1. low-density a-InGaZnO4 (ρ = 4.75 g/cm³), O atom (neighbours Zn at 1.93 Å (which has 3 O), In at 2.09 Å (4 O), In at 2.09 Å (5 O); 2.86 Å from the defect) at an O vacancy holding one H (charge +1; as H on metal; the missing O was bonded to 2 In, 1 Ga and 1 Zn; nearest metals Zn at 2.1 Å, Ga at 2.2 Å, In at 2.6 Å, In at 2.7 Å and Ga at 3.3 Å): LAK on r2SCAN geometries (remark: such values missed their lab check; a learned potential made the glass) quadrupole coupling C_Q of ¹⁷O 5.55 MHz, field-gradient asymmetry η 0.35